r2SCAN+rVV10 gives AgF4Na(102) (space group I4/mcm) a surface energy of 0.55 J/m2.
r2SCAN+rVV10 predicts that copper selenophosphate(114) (space group I-42m) (remark: may be polar) has a surface energy of 0.54 J/m2.
r²SCAN gives NaO2Zr2(01-15) (space group R-3m) a surface energy of 0.82 J/m2.
r²SCAN predicts that the (201) surface of Mn4ScN5 (space group C2/m) has a surface energy of 1.33 J/m2.
r²SCAN gives the (-111) surface of OsSi2P4 (space group P1) (remark: may be polar) a surface energy of 1.44 J/m2.
r²SCAN gives Ba2Lu2Se5(021) (space group Cmc2_1) a surface energy of 0.57 J/m2.
r²SCAN gives delafossite copper aluminum oxide(01-12) (space group R-3m) a surface energy of 1.10 J/m2.
r2SCAN+U predicts that BaO6W2(111) (space group C2/m) has a surface energy of 0.53 J/m2.
r2SCAN+rVV10 predicts that CdO2Rb2(201) (space group Pbcn) (remark: perhaps lowered by a distortion) has a surface energy of 0.56 J/m2.
r²SCAN predicts that CaPt12Zn3(211) (space group Im-3m) has a surface energy of 1.65 J/m2.
r²SCAN gives O5SiTl2(110) (space group Pnnm) a surface energy of 0.60 J/m2.
r²SCAN gives BeSe2Zn(100) (space group Pm) a surface energy of 0.39 J/m2.
r²SCAN gives As2HfO5(111) (space group Pbcn) a surface energy of 0.44 J/m2.
r²SCAN gives the (11-3) surface of Sr2CaTeO6 (space group P21/c) a surface energy of 1.38 J/m2.
r²SCAN gives the (11-20) surface of Re3Pt4 (space group P63/m) a surface energy of 2.65 J/m2.
r²SCAN predicts that Ga2Ir(311) (space group Fm-3m) (remark: perhaps lowered by a distortion) has a surface energy of 1.17 J/m2.